Q: What does r²SCAN+U give for monoclinic Sr3Cr2TiO9 (C2) (remark: without LO-TO splitting)?
A: The highest Γ-point phonon frequency is 815 1/cm.

Q: What does r²SCAN give for trigonal TiSnGeO6 (P-31c)?
A: The Froehlich coupling parameter of the electron polaron is 2.15, the electron polaron binding energy E_p is 174 meV, the conduction-band polaron mass is 1.6 m₀, the Fröhlich coupling constant α for holes is 3.79, the binding energy E_pol of a hole polaron is 325 meV and the average LO phonon energy is 79 meV.

Task: estimate the HSE06 + spin-orbit coupling result for electrons in the conduction band of monoclinic Ge4SiS6 (Cc).
Answer: thermopower at 600 K for a doping level of 1e+18 cm⁻³ -654 μV K⁻¹, thermopower at 600 K for a doping level of 1e+19 cm⁻³ -456 μV K⁻¹, thermopower at 600 K for a doping level of 1e+20 cm⁻³ -261 μV K⁻¹ and thermopower at 600 K for a doping level of 1e+21 cm⁻³ -91 μV K⁻¹

Q: What does r²SCAN+U give for tetrahedral lithium iron dioxide (temperature: 600 K)?
A: The lattice thermal conductivity is 8.0 W/(m K), the monoisotopic lattice thermal conductivity is 8.0 W/(m K), the phonon thermal conductivity κ_ph in grains of size 100 nm is 5.7 W/(m K), the lattice thermal diffusivity is 2.3 mm²/s, the ρc_v is 3.45 MJ/(m³ K) and the anharmonic phonon line width in % of frequency (heat-capacity-weighted average) is 3.5.

Q: What does PBEsol+U give for tetragonal FeRhNbO6 (P42nm)?
A: The C11 is 265 GPa, the C12 is 204 GPa, the C13 is 169 GPa, the C33 is 365 GPa, the C44 is 83.1 GPa and the C66 is 193 GPa.

Task: estimate the r²SCAN + spin-orbit coupling result for p-type transport in tetragonal barium diuranate (BaU2O7) (I41/amd) (remark: The holes are so heavy that they may hop rather than move in bands, which the calculation assumes).
Answer: thermopower at 300 K for a doping level of 1e+18 cm⁻³ 779 μV K⁻¹, thermopower at 300 K for a doping level of 1e+19 cm⁻³ 581 μV K⁻¹, thermopower at 300 K for a doping level of 1e+20 cm⁻³ 383 μV K⁻¹ and thermopower at 300 K for a doping level of 1e+21 cm⁻³ 187 μV K⁻¹

Task: estimate the HSE06 + spin-orbit coupling result for electrons in La2Be2O5 (C2/c).
Answer: thermopower at 300 K for a doping level of 1e+18 cm⁻³ -654 μV K⁻¹, thermopower at 300 K for a doping level of 1e+19 cm⁻³ -456 μV K⁻¹, thermopower at 300 K for a doping level of 1e+20 cm⁻³ -262 μV K⁻¹ and thermopower at 300 K for a doping level of 1e+21 cm⁻³ -91 μV K⁻¹

Q: What does r²SCAN give for Ge-fresnoite (barium titanium germanate) (P4bm) (remark: without LO-TO splitting)?
A: The highest Γ-point phonon frequency is 901 1/cm.